Calculated properties

At the r²SCAN level, MgPd2Sb (P63/mmc) shows a NN Mg–Pd separation of 2.68 Å and a NN Pd–Sb separation of 2.73 Å.

According to r2SCAN+rVV10, RbNa2YCl6 (R3) has a NN Y–Cl separation of 2.65 Å, a NN Na–Cl separation of 2.71 Å and a NN Rb–Cl separation of 3.14 Å.

At the r²SCAN level, MnFe (P-3m1) shows a dNN(Fe–Fe) of 2.63 Å and a NN Mn–Fe separation of 2.63 Å.

At the r²SCAN level, tetragonal SnAl3Au4Ca2 (P-4m2, no. 115) shows a NN Au–Al separation of 2.48 Å, a NN Au–Sn separation of 2.73 Å and a NN Ca–Au separation of 3.32 Å.

At the r2SCAN+rVV10 level, Bi4In9Ga3S24 (Pm) shows a NN Ga–S separation of 2.24 Å, a NN In–S separation of 2.41 Å and a NN Bi–S separation of 2.65 Å.

At the r2SCAN+rVV10 level, orthorhombic SrBa2As4 (Fdd2, no. 43) shows a dNN(As–As) of 2.47 Å, a NN Sr–As separation of 3.14 Å and a NN Ba–As separation of 3.32 Å.

At the r2SCAN+rVV10 level, monoclinic C12H14N2O2S (P21, no. 4) shows a NN H–O separation of 0.98 Å, a NN H–N separation of 1.01 Å, a NN C–H separation of 1.08 Å, a NN C–N separation of 1.35 Å, a dNN(C–C) of 1.39 Å and a NN C–O separation of 1.41 Å.

At the r2SCAN+rVV10 level, trigonal Mg5BaSb4 (P-3m1, no. 164) shows a NN Mg–Sb separation of 2.84 Å and a NN Ba–Sb separation of 3.49 Å.